First-principles data

gas-phase reaction Sn(nPr)4 → SnH(nPr)3 + propene
functional: ωB97M-V//PBE0-D3(BJ)
remark: not checked against measurements
enthalpy of activation at 298 K (one step): 302.5 kJ/mol
Gibbs free energy of activation at 298 K and 1 bar (one step): 300 kJ/mol
Gibbs free energy of activation at 500 K and 1 bar (one step): 298 kJ/mol
Gibbs free energy of activation at 700 K and 1 bar (one step): 294 kJ/mol